Calculated properties

Compound	Symmetry	Functional	RPA energy of the ferromagnetic state relative to the most stable antiparallel order [meV per magnetic atom]
barium monoferrite (BaFe2O4)	Cmc21, orthorhombic	derived from the RPA on the spins' coupling (on r2SCAN+U's orbitals)	321